With DFT (PBE), we obtain for the (010) surface of monoclinic HfO2 (P21/c) (10.3 Å film) an IP of 3.63 eV.
Calculations on a neutral Ga-on-Sb antisite (site 2 of 2) in Ga3PSb2 (P3m1) (24-atom cell, from the pure elements) with PET-MAD-S 1.6 (machine-learned potential) yield an E_f of 1.11 eV.
Calculations on a Sb substitutional on Se in KNaSe (No. 216) (1 in every 8 substituted) with r²SCAN+D3(BJ) yield a calculated largest gap near EF of 1.462 eV and a calculated energy separation between the highest filled and lowest empty states of 0.000 eV.
With r²SCAN+rVV10, we obtain for SnPbZrTiO6 (No. 160) a V/N of 13.4 Å3/atom.